Q: What does r2SCAN meta-GGA give for LaRhIn4 (space group Pmma)?
A: The formation enthalpy is -0.60 eV per atom.

Q: What does r2SCAN meta-GGA give for Sr2Ni2In (space group Cmmm)?
A: The formation enthalpy is -0.14 eV per atom.